Task: estimate the LDA result for the (001) surface of Mg₂YAu (Cmcm, No. 63) (12.0 Å slab).
Answer: density of electronic states g(E) within roughly 0.2 eV on either side of the Fermi level 0.708 states/eV per atom

Task: estimate the HSE06 result for a vanadium atom occupying an Ag lattice site in alpha-AgGaO₂ (1-in-7 replacement).
Answer: calculated electronic gap between occupied and empty levels 0.240 eV, total magnetic moment per cell 2 Bohr magnetons and maximum local spin moment 1.907 Bohr magnetons

Task: estimate the rSCAN result for AlB2-type TiB₂.
Answer: density of electronic states g(E) within roughly 0.4 eV on either side of the Fermi level 0.136 states/eV per atom

Task: estimate the r²SCAN result for an In atom occupying an Al lattice site (In_Al) in Ca₂Pd₄AlGe₃ (P-4m2, No. 115) (1-in-4 replacement).
Answer: density of electronic states g(E) within roughly 0.4 eV on either side of the Fermi level 0.484 states/eV per atom

Task: estimate the r²SCAN result for Ca₂Ni₂OF₁₁ (P1, No. 1) (large pair separation).
Answer: unit-cell edge length a 7.378 Å, unit-cell edge length b 7.501 Å, length of lattice vector c 7.479 Å and shortest O···O pair distance d_min 3.279 Å

Task: estimate the HISS result for BiSb₃S₂Se₄ (Pm, No. 6).
Answer: calculated VBM–CBM gap 0.76 eV

Q: What does AM05 give for a Pt atom occupying a Co lattice site (Pt_Co) in SrCoRuGe₂ (I-4m2, No. 119) (1-in-5 replacement) (remark: doubtful: it includes the strain energy of another functional's geometry)?
A: The substitution energy is -1.19 eV.

Task: estimate the HSE06 result for V₂W₃C₂N₃ (P3m1, No. 156).
Answer: density of electronic states g(E) within roughly 0.4 eV on either side of the Fermi level 0.153 states/eV per atom